We ran r2SCAN+D4 on cubic InB3Sb4 (P-43m, no. 215) (remark: doubtful) and found that its G_VRH is 47.35 GPa, its Hill-averaged Young's modulus is 118.9 GPa, its elastic tensor component C11 is 131.7 GPa, its elastic tensor component C12 is 55.73 GPa, its elastic tensor component C44 is 54.86 GPa and its Poisson's ratio from the Hill-averaged bulk and shear moduli is 0.256.
We ran GFN1-xTB (tight binding) on Ga5AlP3As3 (Pmm2) and found that its G_VRH is 30.12 GPa and its Hill-averaged Young's modulus is 77.24 GPa.
When trigonal TaWMo2N4 (P3m1, no. 156) is calculated with PET-MAD-S 1.6 (machine-learned potential), the G_VRH is 61.48 GPa, the Hill-averaged Young's modulus is 170.8 GPa, the elastic tensor component C11 is 311.5 GPa, the elastic tensor component C12 is 183.4 GPa, the elastic tensor component C13 is 208.3 GPa and the elastic tensor component C33 is 581.4 GPa.
When monoclinic Pb2CGe (Cm, no. 8) is calculated with PET-OMat-S (machine-learned potential), the G_VRH is 10.64 GPa and the Hill-averaged Young's modulus is 29.29 GPa.